DFT results

| Formula | Space group | System | Theory | Defect formation energy [eV] |
|---|---|---|---|---|
| In1 Na3 O2 | Pmmm | neutral vacant O site (next to 2 In and 4 Na), 24-atom cell, chemical potentials of the pure elements | MACE-MPA-0 (machine-learned potential) | 1.88 |